Simulation summary

According to HSE06, GeSi₄Sn (space group R-3m) has a calculated band gap of 0.4 eV.
According to r²SCAN, an Al₆Co₂Ga₃Sr(20-21) slab (space group P6/mmm) (no spin) has a work function of 4.2 eV.
At the r²SCAN level, the (31-2) surface of Zr2Al5Si (space group C2/m) shows a surface energy of 1.6 J/m2.
According to r2SCANh, of the electrons alone, at long wavelengths, O₃TaTl (space group Pm-3m) has a birefringence of 0.000 and a refractive index of 2.509.
According to HSE06, Cs₃K₇Sn₄Te₁₇Zn₄ (space group R3m) has a calculated band gap of 1.4 eV.
At the r2SCAN+rVV10 level, Cl₆In₂Si (space group Fm-3m) shows a density of 3.57 g/cm³, an energy above competing phases of 87 meV/atom and a cohesive energy of 3.21 eV/atom.
According to HSE06, Cs2RbAsTe3 (space group C2/c) has a calculated band gap of 1.4 eV.
At the a model fitted to full electron-phonon transport (PBEsol, on bands fitted to HSE06's) level, TmBiO3 (space group R-3) (carriers: electrons) shows a best power factor with electrons, as a mean over directions, by a model fitted to full matrix elements of 3.0 μW/(cm K²).
According to r²SCAN, an Al₂MgS₄(121) slab (space group I-4) (remark: may be polar) has a surface energy of 0.8 J/m2.
At the r²SCAN level, the (331) surface of cubic Laves phase LuCo2 (space group Fd-3m) shows a surface energy of 1.9 J/m2.
According to r2SCAN+rVV10, Li₆NiO₇Sc₂ (space group P-1) has a density of 3.10 g/cm³, an energy above competing phases of 49 meV/atom and a cohesive energy of 5.18 eV/atom.
At the r2SCAN+U level, CaO₈V₃ (space group P2₁/m) shows a formation energy of -2.6 eV/atom.